First-principles data

Q: What does r²SCAN+rVV10 give for inverse spinel magnesium orthostannate in Imma?
A: The total magnetic moment per atom is 0.00 μB/atom.